Computed values

* wurtzite gallium nitride, Mn–O defect pair (Mn_Ga–O_N), charge 0, spin 5/2, about Cs symmetry, nucleus: Ga with 4 N at 1.91 to 1.96 Å, 3.16 Å from the atom with the most spin, mean of 2 alike: PBEsol on HSE06 geometries (remark: the isotropic part lacks core polarization) isotropic hf interaction constant a of ⁶⁹Ga 9.86 MHz, axial hyperfine coupling constant b of ⁶⁹Ga (with A∥ = a + 2b) 0.67 MHz